Formula, Case, Method, Remark, Harmonic free energy of adsorption at 10 Pa (200 °C) [eV], Harmonic free energy of adsorption at 10 Pa (300 °C) [eV], Harmonic free energy of adsorption at 10 Pa (400 °C) [eV]
Ru(dmpd)2 adsorbed on Ru(10-11), "dmpd: 2,4-dimethylpentadienyl", r2SCAN+rVV10//rev-vdW-DF2, the same calculation in rev-vdW-DF2 missed its lab check on binding energies, -1.04, -0.76, -0.48
cyclo-C(CHCH₃)CHCHCHCH adsorbed on the Co/Si-terminated CoSi₂(110) surface, -, rev-vdW-DF2, this method missed its lab check on binding energies, -0.66, -0.33, -0.01